Within r²SCAN+rVV10, AlMe3 adsorbed on amorphous SiO2 with 2.1 OSiMe3 and 2.1 OH per nm² (coverage 0.69 per nm², intact) (remark: distant slab atoms move, so it may depend on the cell's size; one small patch, and a learned potential made the glass; the surface is metastable, as it has a lower form) is found to have a net Bader charge of the adsorbate of 0.02 e and a vacuum level shift ΔE_vac due to adsorption of 0.44 eV.
Within rev-vdW-DF2, RuCl2(CO) on Ru(0001) with 4.9 preadsorbed I atoms per nm² (cell cross-section 1.02 nm^2) is found to have a net Bader charge of the adsorbate of -0.60 e, an adsorption-induced work function shift Δφ of 0.55 eV and a highest harmonic wavenumber of the adsorbate of 1952 cm-1.
Within rev-vdW-DF2, Mo((CH3)3CN)2(N(CH3)2) adsorbed on Mo(321) is found to have a net Bader charge of the adsorbate of -1.31 e, a work function change upon adsorption at one adsorbate per 1.67 nm² of -0.97 eV and a highest harmonic wavenumber of the adsorbate of 3044 cm-1.